[HSE06 at r²SCAN's lattice] ferroelectric orthorhombic HfO2, complex formed by Y replacing Hf and N replacing O, C1-symmetric defect at the 3-fold O site, q = +1: d(N–O) at the defect = 1.355 Å
[PBEsol at r²SCAN's lattice] corundum (Al2O3), complex formed by N replacing O and Ca replacing Al, defect charge 0, C1 point symmetry: d(N–O) at the defect = 1.578 Å
[PBEsol at r²SCAN's lattice] bixbyite In2O3, complex formed by Zn replacing In and N replacing O, defect charge +2, C1 point symmetry: d(N–O) at the defect = 1.260 Å